Computed values

binary-encounter-Bethe (BEB) theory on Hartree-Fock orbitals with an ωB97M-V threshold predicts that gaseous SiMe3(hfac) (name: (hexafluoroacetylacetonato)trimethylsilane) (remark: not checked against measurements) has an electron collisional ionisation rate coefficient in a Maxwellian plasma with kT_e = 2 eV of 2.1e-16 m³/s, an electron collisional ionisation rate coefficient in a Maxwellian plasma with kT_e = 3 eV of 2.2e-15 m³/s, an electron collisional ionisation rate coefficient in a Maxwellian plasma with kT_e = 5 eV of 1.9e-14 m³/s and an electron collisional ionisation rate coefficient in a Maxwellian plasma with kT_e = 10 eV of 1.3e-13 m³/s.